| compound | space group | system | method | remark | result |
|---|---|---|---|---|---|
| bixbyite indium oxide | - | nitrogen–nitrogen complex (NO–NO), charge +1, spin 1/2, about C2 symmetry, nucleus: In with 5 O at 2.17 to 2.20 Å and 1 N at 2.28 Å, 2.28 Å from the atom with the most spin, mean of 2 alike | r2SCAN on HSE06 geometries | - | quadrupole coupling eQVzz/h of ¹¹⁵In 113 MHz; net spin on the atom (in its Voronoi cell) 0.002 electrons |
| IGZO (InGaZnO4) | P2/m | indium-site vacancy (VIn), Ga and Zn ordered in rows, charge -2, spin 1/2, on the In site with 6 O at a mean 2.19 Å, about Cs symmetry, nucleus: In with 6 O at 2.13 to 2.23 Å, 5.07 Å from the atom with the most spin, mean of 2 alike | DD-PBE0 on HSE06 geometries | the sign means little, as η is near 1 | quadrupole coupling eQVzz/h of ¹¹⁵In 153 MHz |